Calculated properties

| crystal | space group | system | theory | remark | result |
|---|---|---|---|---|---|
| hydroxylated α-cristobalite SiO2(101) with 4.9 single silanols per nm² | - | reaction Sn-O-H* + HfCl4 → Sn-O-HfCl3* + HCl (next cycle's ligand exchange; following O-H* + SnCl4 → O-SnCl3* + HCl and then O-SnCl3* + H2O → O-SnCl2(OH)* + HCl and then O-SnCl2(OH)* + H2O → O-SnCl(OH)2* + HCl and then O-SnCl(OH)2* + H2O → O-Sn(OH)3* + HCl; the grafted Sn is bonded to one O and one OH of the surface), slab model with a 1.63 nm² lateral cell | transition-state theory on RPBE//r2SCAN+rVV10 | r2SCAN+rVV10 missed its lab check on barriers; a lower path may exist; the starting surface has a lower form | log10 k (s⁻¹) for barrier crossing from the adsorbed state, 100 °C -1.9; log10 k (s⁻¹) for barrier crossing from the adsorbed state, 200 °C 1.3; log10 k (s⁻¹) for barrier crossing from the adsorbed state, 300 °C 3.5; log10 k (s⁻¹) for barrier crossing from the adsorbed state, 400 °C 5.0 |
| α-aluminum oxide | - | Ir_Al center, charge -2, spin 1, about C3 symmetry, nucleus: Al with 6 O at 1.78 to 2.00 Å, 3.63 Å from the atom with the most spin, mean of 3 alike | HSE06 hybrid DFT | this charge is never the stable one; the isotropic part lacks core polarization | isotropic ²⁷Al HFCC 1.79 MHz; axial part b of the aluminum-27 hyperfine interaction (A∥ = A_iso + 2b) 0.41 MHz |
| a-Ga-Zn-O (cation ratio Ga:Zn = 1:1) | - | Zn atom (bonded to 4 O; 2.35 Å from the defect) at interstitial H (charge -1; as a hydroxyl; nearest metals Zn at 2.4 Å, Ga at 2.4 Å, Zn at 2.4 Å, Zn at 2.6 Å and Ga at 3.2 Å) | LAK on r2SCAN geometries | such values missed their lab check; a learned potential made the glass; metals trap two of the electrons; includes a lasting rearrangement of the glass; the sign means little, as η is near 1 | zinc-67 quadrupolar coupling C_Q -9.5 MHz |
| Al(CH3)2F* → Al(CH3)2* + F* on Pt(111) | - | - | harmonic transition-state theory on RPBE//rev-vdW-DF2 | the barrier may be far too high, as the path may not begin at the reactant's lowest pose; a reactant or product has no intact minimum | log10 of the reactive sticking probability at 300 °C -9.5 |
| gaseous MgCp(iPr) | - | name: (cyclopentadienyl)(isopropyl)magnesium | ωB97M-V//ωB97X-D3(BJ) | not checked against measurements; the ion is at best metastable | electron affinity (adiabatic) -0.11 eV; vertical detachment energy of the anion 0.33 eV |
| Mo(NH3)(PF3)5* → Mo(NH3)(PF3)4* + PF3* on the Mo/N-terminated β-Mo2N(001) surface | - | - | rev-vdW-DF2 | this method missed its lab check; a lower path, on which other bonds change too, may exist; only an estimate, as no saddle converged | reaction barrier measured from the adsorbed reactant 1.32 eV |
| o-hafnia | #29 | H_i-La_Hf, charge -1, spin 1/2, about C1 symmetry, nucleus: Hf with 7 O at 2.00 to 2.29 Å and 1 H at 2.21 Å, 2.21 Å from the atom with the most spin | PBEsol on HSE06 geometries | this charge is never the stable one; the electron may be partly the host's own | net spin within the atom's Voronoi cell 0.052 electrons |
| β-phase Si3N4 (0001) surface functionalized with chlorine at 6.0 atoms/nm² and NH at 6.0 groups/nm² | - | etch step (*N)2(*NH)SiCl + HF(g) + H2O(g) → (*N)2(*NH)SiF + HCl(g) + H2O(g) (HF replacing Cl, with H2O as the proton's relay), simulation box with 1.50 nm² in-plane area | HSE06-D3(BJ)//r2SCAN+rVV10 with a ωB97M-V cluster correction | r2SCAN+rVV10 missed its lab check on barriers | barrier height ΔE‡ above the adsorbed pre-reaction complex 1.44 eV; saddle-point energy relative to the separated-reactant asymptote 0.84 eV; Ea,rev (from adsorbed products) 1.99 eV; overall energy barrier (largest increase from any state to a subsequent one, including desorption) 1.44 eV |
| elementary step N2H4* → NH2NH* + H* on CH2CHCH2-covered Mo(321) with 2.7 preadsorbed CH2CHCH2 per nm² | - | slab area 1.11 × 10⁻¹⁴ cm² per cell | harmonic transition-state theory on RPBE//rev-vdW-DF2 | any barrier to entering the layer is left out | log10 of the reactive uptake coefficient at 300 °C, excluding site blocking by the layer -5.7 |
| Hf_Ta substitutional defect in amorphous Ta75Si25 | - | unweighted average over sites | PBEsol on r2SCAN geometries | not checked against measurements; a learned potential made the glass | substitution energy relative to bulk Hf and bulk Ta 0.23 eV |
| zinc-blende ZnS | F-43m | In on Zn's site next to a vacancy of Zn, in the lowest form on its migration path | r2SCAN meta-GGA | a rival form or path lies close; not checked against measurements | algebraically smallest eigenvalue of Pij, the elastic dipole tensor, in the -1 charge state with EF at the valence-band edge (positive if the crystal expands) 0.0 eV; intermediate principal double-force moment of the defect (elastic dipole, positive = expansive), charge -1, Fermi level at the top of the valence band 0.5 eV; maximum eigenvalue of the elastic dipole tensor Pij for q = -1 and EF = E_VBM (positive = expansive) 0.8 eV |
| amorphous indium gallium zinc oxide with an atomic ratio of In:Ga:Zn = 10:1:1 | - | H atom (neighbours In at 1.76 Å (which has 4 O); nearest O at 2.79 and 2.87 Å) at interstitial H (charge -1; as H on metal; nearest metals In at 1.8 Å, In at 2.8 Å, Zn at 2.9 Å, Ga at 3.2 Å and In at 3.2 Å) | HSE06 on r2SCAN geometries | such values missed their lab check, which had only other elements; a learned potential made the glass; usually not the lowest form at this charge; includes a lasting rearrangement of the glass | ²H C_Q 0.053 MHz; ηQ 0.05 |
| an O vacancy with 2 N in place of 2 O beside it near the interface of amorphous SiO2 on β-Ga2O3(-201) | - | 1.0 Å into the β-Ga2O3 from interface 1 | HSE06 hybrid DFT | one site in one model; this method missed its lab check | isotropic 14N hyperfine parameter at the most spin-polarized atom in charge state +4 13.6 MHz |
| H interstitial near the SiO2/4H-SiC(1-100) interface | - | 1.8 Å into the 4H-SiC from interface 2, bonded to 1 Si at charge +1, bonded to 1 Si at charge -1 | HSE06 hybrid DFT | one site in one model; involves a charge that breaks a bond of the interface's own; the defect moves or rebonds away from this site | total spin magnetisation in charge state -1 0.00 Bohr magnetons; H–Si bond length, the shortest bond of the H atom, in charge state -1 1.435 Å; IAO partial charge on H (charge state -1) -0.13 e |
| HZO | #7 | V_O-Mg_Hf, O position, neighbour shell 2 Hf + 1 Zr averaging 2.11 Å, spin moment 0 μB at q = +2, 1 μB at q = +1 | DD-r2SCAN | one charge is never the lowest (negative U); one vibration describes it poorly; the host also self-traps holes; such barriers missed their lab check, and real ones can be far lower | classical hole capture barrier at charge +1 from the configuration coordinate diagram 0.57 eV |
| rhombohedral perovskite LAO | - | Co_i center | r2SCAN with HSE06 band edges | a lower state may be missing; a further charge may be stable | most positive stable charge 3 e; lowest charge state that is stable 0.00 e |
| MoPt2-type WPt2 | - | - | DFT (PBEsol) | not checked against measurements | ballistic conductance per unit area across the (111) plane 1.05 ×10¹⁵ S/m²; mean ballistic G/A, averaged over all planes 0.859 ×10¹⁵ S/m² |
| a-In-Ga-O (cation ratio In:Ga = 2:1) | - | O atom (bonded to 2 In and 1 Ga at 1.88 to 2.12 Å), defect-free, melt-quenched sample 4 | HSE06 on r2SCAN geometries | such values missed their lab check; a learned potential made the glass | ¹⁷O QCC (C_Q) 3.81 MHz |
| amorphous In-Ga-Zn oxide (In:Ga:Zn = 2:1:3) | - | Zn atom (bonded to 4 O; 3.56 Å from the defect) at an O vacancy holding one H (charge -1; as H on metal; the missing O was bonded to 2 In and 2 Zn; nearest metals In at 1.4 Å, In at 2.3 Å, Zn at 2.4 Å, Zn at 3.1 Å and Zn at 3.1 Å) | r2SCAN meta-GGA | not checked against measurements; a learned potential made the glass; it may ionize in a larger cell; metals trap two of the electrons, and in HSE06 such forms are almost never as stable as charge +1; without the cell's charged background, about 0.2 eV higher per unit of positive charge; with the core hole its sign may differ | Zn 1s binding energy shift without final-state effects, relative to the Zn average in the defect-free film -0.23 eV; initial-state Zn 1s core-level binding energy shift relative to the same atom in the defect-free structure -0.22 eV |
| Ag diffusion along the coincidence-site-lattice interface between Cu(111) and Ta-terminated WC-structured TaN(0001) | - | coincidence-site match of 4:3 surface cells, θ = 30°, TaN strain -0.6%, -0.6% | RPBE | the same calculation in r2SCAN missed its lab check; an idealized interface | ΔE_seg (reference: most stable solute site in bulk Cu, negative = segregation favored) -0.10 eV |
| bare WC(0001), ending in W | - | ordered monolayer of the thiol C10H5F17S (R-SH → RS* + ½ H2, R = 1H,1H,2H,2H-perfluorodecyl), 3.42 molecules per nm², 1 per cell | optB88-vdW on rev-vdW-DF2 geometries | not checked against measurements | monolayer formation energy per molecule from the uncoated substrate and the vapor (negative values favorable) -3.56 eV |
| a-In-Ga-O (cation ratio In:Ga = 1:5) | - | Ga atom (neighbours O at 1.82, 1.83 and 1.86 Å; H at 1.61 Å; nearest metal Ga at 3.02 Å; 1.61 Å from the defect) at an O vacancy holding one H (charge +1; as H on metal; the missing O was bonded to 1 In and 2 Ga; nearest metals Ga at 1.7 Å, In at 2.1 Å, Ga at 2.3 Å, Ga at 3.2 Å and Ga at 3.4 Å) | HSE06 ΔSCF on r2SCAN geometries | not checked against measurements; a learned potential made the glass; without the cell's charged background, about 0.2 eV higher per unit of positive charge | core-electron binding energy shift ΔCEBE of Ga 2p from the Ga mean in the defect-free film 0.53 eV |
| bulk GaAs (F-43m) in which 1.56% of the gallium sites are occupied by mercury (impurity density 3.4×10²⁰ cm⁻³) | - | non-SOC calculation, ordered array of neutral impurities, host at its undoped r2SCAN lattice constants | r2SCAN meta-GGA | the same calculation in HSE06 missed its lab check | absorption-edge blueshift 0.192 eV; hole Drude effective mass 0.430 m_0; ωp (unscreened) 1.05 eV |
| Al2O3 layer on the (0001) surface of Al0.25Ga0.75N | - | O atom (bonded to 3 Al at 1.76 to 2.04 Å; 2.1 Å from the defect's centre; 3.1 Å into the amorphous Al2O3 from the interface at the Ga face (0001) of Al0.25Ga0.75N) at an O vacancy (charge +2; 3.6 Å into the amorphous Al2O3 from the interface at the Ga face (0001) of Al0.25Ga0.75N) in a stack | r2SCAN ΔSCF on HSE06 geometries | atoms' shifts narrowly missed their lab check; one small model of the interface; the glass has partly ordered; includes a wider rearrangement of the stack | O 1s chemical shift relative to the same atom in the absence of the defect 1.03 eV |
| O interstitial near the Al2O3–Ge(001) interface | - | 0.1 Å into the amorphous Al2O3 from interface 2, the lower (001) face of Ge against Al2O3, bonded to 1 Al + 2 Ge at charge 0, bonded to 2 Ge at charge -2 | HSE06 hybrid DFT | one site in one model; includes a wider rearrangement of the stack; its rebonding leaves an atom further out short of a bond; the defect moves or rebonds away from this site; not converged with the cell's size; this method missed its lab check | U_eff = E(q+1) + E(q−1) − 2E(q) at q = -1 -1.45 eV |
| rhodium metal | #225 | random distribution of F on the Rh sublattice, N_defects/N_sites = 12.0/100 | DFT (PBEsol) | the lattice partly rebuilt itself on relaxing | typical F–F nearest-neighbor distance 2.37 Å; typical nearest-neighbor distance from F to Rh 2.16 Å; typical Rh–Rh nearest-neighbor distance 2.60 Å |
| gaseous B(GeH3)Cl2 | - | name: dichloro(germyl)borane | binary-encounter-Bethe (BEB) theory on G0W0 levels//ωB97X-D3(BJ) | not checked against measurements | total ionisation cross section σ_ion for 12 eV electrons 0.195 Å²; total ionisation cross section σ_ion for 15 eV electrons 1.88 Å²; total ionisation cross section σ_ion for 20 eV electrons 5.28 Å²; total ionisation cross section σ_ion for 30 eV electrons 9.76 Å²; total ionisation cross section σ_ion for 50 eV electrons 12.9 Å²; total ionisation cross section σ_ion for 70 eV electrons 13.2 Å² |
| C | Fd-3m | Mg on C's site next to N on C's site, charge 0, Cs but nearly C3v symmetry | r2SCAN meta-GGA | - | average N–C bond length over 3 bonds to the defect N 1.482 Å; total spin magnetic moment 1 Bohr magnetons |
| amorphous indium gallium zinc oxide with an atomic ratio of In:Ga:Zn = 2:3:1 | - | O atom (bonded to 2 In and 2 Zn; 2.46 Å from the defect) at interstitial H (charge -1; as H on metal; nearest metals Zn at 1.7 Å, Ga at 2.0 Å, In at 2.2 Å, In at 2.3 Å and Zn at 2.9 Å) | LAK on r2SCAN geometries | such values missed their lab check; a learned potential made the glass; usually not the lowest form at this charge | ¹⁷O QCC (C_Q) 1.56 MHz |
| amorphous In-Ga-Zn oxide (In:Ga:Zn = 3:2:1) | - | O atom (bonded to 2 In and 1 Ga at 1.84 to 2.14 Å), defect-free, quenched sample 6 | HSE06 on r2SCAN geometries | such values missed their lab check; a learned potential made the glass | ¹⁷O QCC (C_Q) 5.87 MHz |
| Si3N4 on Si(111) | - | N atom (bonded to 1 H at 1.02 Å and 2 Si at 1.67 to 1.72 Å; 5.7 Å from the defect's centre; 1.5 Å into the amorphous Si3N4 from the interface) at an N vacancy (charge -1; 1.2 Å into the amorphous Si3N4 from the interface) in a stack | HSE06 ΔSCF | atoms' shifts narrowly missed their lab check; one small model of the interface | N 1s chemical shift from the average binding energy in the bulk-like region of the amorphous Si3N4 in the absence of the defect -0.18 eV |
| the gas-phase ligand exchange RuH2Cl2 + SiH4 → RuH3Cl + SiH3Cl | - | - | ωB97X-D3(BJ) | - | TS entropy at 298 K and 1 bar relative to separated reactants (singlet pathway, step 2 of 2) -156.6 J/(mol K); ΔE_ZPE (separated reactants → transition state of singlet step 2 of 2) 12.9 kJ/mol |